triiron silicide in Pm-3n, no. 223 by r²SCAN => magnetic moment per atom 1.9 μ_B/atom; vs experiment: Fe3Si (DO3, Fm-3m): saturation moment per atom = 1.2 μB (extrapolated to 0 K)
Ca15PbHfO3(SeO3)15 in P1, no. 1 by PBEsol => magnetic moment per atom 0.0 μ_B/atom